When SiSn (space group P6_3mc, #186) (at 1 GPa) is calculated with PBEsol (remark: without LO-TO splitting), the ω_max(Γ) is 349 cm^-1.

When NbNaK2O8 (space group I-42m, #121) is calculated with optB88-vdW+U, the volume is 14 Å3/atom.

We ran PBEsol on D019 SnFe3 (space group P6_3/mmc, #194) (+3.6% shear strain between [11-20] and [0001]) and found that its lowest optical phonon frequency at Γ (imaginary shown as negative) is 107.3 cm^-1.

When ZnBeGe2As4 (space group I-4, #82) (+0.5% uniaxial strain along [110]) is calculated with WC, the elastic strain energy is 0.183 meV/atom and the uniaxial tensile stress (negative in compression) is 0.585 GPa.

We ran PBEsol on CrTa3 (space group P4/mmm, #123) (+2% biaxial strain in the (100) plane, other dimensions held) and found that its calculated band-gap energy is 0.0 eV.

When Hg3CdSe4 (space group Pm-3m, #221) is calculated with r2SCAN, the calculated band-gap energy is 0.0 eV.

We ran PBEsol on CoRuZrSi2 (space group I-4m2, #119) and found that its density of states N(E) averaged over approximately EF ± 0.2 eV is 0.495 states/eV per atom, its Hill shear modulus is 100.7 GPa, its Young's modulus (Voigt–Reuss–Hill average) is 258.8 GPa, its elastic stiffness c11 is 313.3 GPa, its elastic stiffness c12 is 150.0 GPa and its elastic stiffness c13 is 135.8 GPa.

When Sn3Si4C3 (space group Cm) is calculated with PBEsol, the density of states N(E) averaged over approximately EF ± 0.4 eV is 0.189 states/eV per atom.

When ZrNbCGe (space group P-6m2, #187) is calculated with PBEsol, the lowest optical phonon frequency at Γ (imaginary shown as negative) is 91.68 cm^-1, the phonon-limited in-plane resistivity ρab at 300 K is 36.62 micro-ohm cm, the phonon-limited electrical resistivity ρc at 300 K is 69.99 micro-ohm cm, the electron-phonon mass enhancement parameter λ is 0.681 and the electron mean free path at 300 K is 3.614 nm.

When Zr2HfS4Se2 (space group P-3m1, #164) is calculated with r2SCAN+D3(BJ) (remark: without LO-TO splitting), the ω_max(Γ) is 336 cm^-1.

We ran PBEsol on NdIrSi3 (space group I4mm) (on the lattice of NdCoSi3) and found that its mean nearest-neighbor separation is 2.430 angstrom and its mean distance d_avg of the 5 nearest atoms from the Ir site is 2.301 angstrom.

When AgLi3I4 (space group I-42m, #121) is calculated with r2SCAN+SOC, the hole effective mass (harmonic mean over directions) is 0.780 m0.

When HfTlS2Cl (space group P2_1/m, #11) (-1.5% uniaxial strain along [010]) is calculated with r2SCAN, the lowest optical phonon frequency at Γ (imaginary shown as negative) is 26.10 cm^-1, the one-third of the trace of the high-frequency dielectric tensor is 5.997 and the orientationally averaged refractive index in the long-wavelength limit is 2.449.

When Pt2Mn3 (space group P4/mmm, #123) (-1% uniaxial strain along [100]) is calculated with PBEsol (remark: not the ground state; doubtful), the calculated band-gap energy is 0.0 eV.

Experiment gives InS (Pnnm) a formation enthalpy of -138.1 kJ/mol (298.15 K). We ran rev-vdW-DF2 on InS (space group Fm-3m) and found that its E_form is -0.5 eV per atom.

When BaSnF6 (barium hexafluorostannate) (space group Fm-3m, #225) (+1.6% biaxial strain in the (001) plane, other dimensions held) is calculated with PBEsol, the elastic strain energy is 4.156 meV/atom and the mean biaxial stress (tension positive) is 1.672 GPa.